First-principles data

* HfSn5Se12 (C2): AM05 CBM effective mass 0.57 m0
* CdLiRbS2 (P3m1, no. 156): r²SCAN CBM effective mass 0.24 m0
* LuAuSSe (R-3m): WC CBM effective mass 0.19 m0
* F3K2Na (I4/mmm, no. 139): r²SCAN CBM effective mass 0.56 m0
* BaBi2Sr2 (P-3m1, no. 164): GGA-PBEsol (remark: doubtful: two programs disagree under PBEsol) CBM effective mass 0.10 m0
* Cd2K2SSe2 (C2/m, no. 12): GGA-PBEsol CBM effective mass 0.19 m0
* As2BrCa4H (R-3m, no. 166): GGA-PBEsol CBM effective mass 0.62 m0
* KNaO4Se (I-4, no. 82): GGA-PBEsol CBM effective mass 0.67 m0
* Mg2HgZnTe4 (I-42m): r²SCAN CBM effective mass 0.14 m0
* GaN2Y (P2/m, no. 10): r²SCAN+D3(BJ)-ATM CBM effective mass 0.16 m0
* Br2IK (R-3m, no. 166): LDA CBM effective mass 0.63 m0
* Ga4P2AsSb (P-4m2): GGA-PBEsol CBM effective mass 0.05 m0
* Mg6ZnSe3Te4 (R3m): r²SCAN-L CBM effective mass 0.19 m0
* ordered Mg0.25Cd0.5Hg0.25Te (Amm2, no. 38): r²SCAN+D3(BJ) CBM effective mass 0.08 m0
* Li5PSe (P4/mmm, no. 123): SCAN CBM effective mass 0.46 m0
* GeO8Y4 (C2/m, no. 12): LDA CBM effective mass 0.58 m0